Calculated properties

According to TPSSh, KNaCdPbS4 (C2) has an optical transition energy (median) of 6.024 eV.

According to hybrid DFT (HSE06), Sr3CaZr4O12 (Pm) has an optical transition energy (median) of 10.16 eV.

According to hybrid DFT (HSE06), CaSnP2O8 (C2/m) has an optical transition energy (median) of 13.71 eV.

At the PBE0 level, ordered Cs0.5K1.5H2SSe (P1) shows an optical transition energy (median) of 9.598 eV.

According to DFT (r2SCAN), barium molybdate (BaMoO4) (C2/c) has an optical transition energy (median) of 8.248 eV.

According to DFT (PBEsol), magnesium boron nitride (Mg3BN3) (P4/mmm) has an optical transition energy (median) of 6.255 eV.

At the DFT (r2SCAN) level, a Ge-on-Si substitution (Ge_{Si}) in 2H-silicon carbide (substitution level 1/24) shows an optical transition energy (median) of 7.904 eV.

At the hybrid DFT (HSE06) level, MgGa2GeN4 (Pmm2) shows an optical transition energy (median) of 9.178 eV.

According to DSH, La2VAsO8 (I-4m2) has an optical transition energy (median) of 12.10 eV.

According to r²SCAN0, pyrochlore scandium disilicate has an optical transition energy (median) of 13.17 eV.

At the DFT (r2SCAN) level, zinc selenide (ZnSe) (C222) shows an optical transition energy (median) of 5.034 eV.

At the hybrid DFT (HSE06) level, CaAg2GeS4 (I222) shows an optical transition energy (median) of 6.830 eV.

At the HSEsol level, AlGaO3 (P61) shows an optical transition energy (median) of 13.06 eV.

According to hybrid DFT (HSE06), Cs2NaLiGe2F12 (C2) has an optical transition energy (median) of 16.56 eV.

At the hybrid DFT (HSE06) level, AgZnInS3 (P1) shows an optical transition energy (median) of 6.801 eV.

At the DFT (PBEsol) level, a neutral O vacancy in α-cristobalite SiO2 (P41212) (24-atom cell) shows an optical transition energy (median) of 11.88 eV.